Simulation summary

| Crystal | Space group | Case | Method | Result |
|---|---|---|---|---|
| Zr2CuGe | P4/mmm | - | rSCAN | DOS near E_F (about ±0.2 eV) 0.713 states/eV per atom; avg. Fermi velocity v_F 3.211 10⁵ m/s |
| Cu2In | Cmcm | +1.5% biaxial strain in the (001) plane, other dimensions held | LDA | DOS near E_F (about ±0.2 eV) 0.266 states/eV per atom; E_strained − E_unstrained 4.237 meV atom⁻¹; half-trace of the in-plane stress tensor (compression negative) 3.043 GPa |
| AsC₂SbTi₄ | P6̄m2 | on the lattice of Sc4C2SbAs | r²SCAN | DOS near E_F (about ±0.2 eV) 0.568 states/eV per atom |
| Ca₂CuO₃ (dicalcium cuprate) | Immm | +1% uniaxial strain along [001] | mBEEF | DOS near E_F (about ±0.2 eV) 0.118 states/eV per atom |
| Ba₂F₂OSe₂Ta₂ | I4/mmm | on the lattice of Ba2V2Se2OF2 | LDA | DOS near E_F (about ±0.2 eV) 0.418 states/eV per atom |
| Cu₃Si (tricopper silicide) | I4/mmm | - | vdW-DF-cx | DOS near E_F (about ±0.2 eV) 0.243 states/eV per atom; avg. Fermi velocity v_F 8.827 10⁵ m/s |
| InIrRhTi | I4̄m2 | - | PBEsol | DOS near E_F (about ±0.2 eV) 0.301 states/eV per atom; avg. Fermi velocity v_F 6.320 10⁵ m/s |
| InPt₃ | P6₃/mmc | - | MS-PBEl | DOS near E_F (about ±0.2 eV) 0.825 states/eV per atom |
| CaP₄Zn₅ | P3̄m1 | - | r²SCAN | DOS near E_F (about ±0.2 eV) 0.055 states/eV per atom |
| CuF₆Mo | R3̄ | - | PBEsol | DOS near E_F (about ±0.2 eV) 0.757 states/eV per atom; spin polarization ratio near the Fermi energy 100 %; largest atomic spin magnetic moment 0.808 μB |
| tetragonal YC2 | I4/mmm | +1% uniaxial strain along [110] | r²SCAN | DOS near E_F (about ±0.2 eV) 0.247 states/eV per atom; avg. Fermi velocity v_F 9.503 10⁵ m/s; E_strained − E_unstrained 0.886 meV atom⁻¹; uniaxial stress (tension positive) 1.991 GPa |
| Fe₅Nb | F4̄3m | at 6 GPa | HSE06 | DOS near E_F (about ±0.2 eV) 0.230 states/eV per atom; spin polarization ratio near the Fermi energy 12.55 %; largest atomic spin magnetic moment 3.364 μB |
| Ca2ZnNi2 | Immm | on the lattice of Ca2MgNi2 | r²SCAN | DOS near E_F (about ±0.2 eV) 0.508 states/eV per atom |
| BCGd₂Rh₆ | Fm3̄m | - | PBEsol | DOS near E_F (about ±0.2 eV) 0.547 states/eV per atom; spin polarization ratio near the Fermi energy 2.61 %; largest atomic spin magnetic moment 6.934 μB |
| As₂GaIn₂Sb | P3̄m1 | +1.12% shear strain between [0001] and [1-100] | PBEsol+D3 | DOS near E_F (about ±0.2 eV) 0.482 states/eV per atom |
| WPd2Ag | P4/mmm | +0.75% biaxial strain in the (001) plane | PBEsol | DOS near E_F (about ±0.2 eV) 0.447 states/eV per atom; avg. Fermi velocity v_F 5.674 10⁵ m/s; E_strained − E_unstrained 1.586 meV atom⁻¹; half-trace of the in-plane stress tensor (compression negative) 2.335 GPa |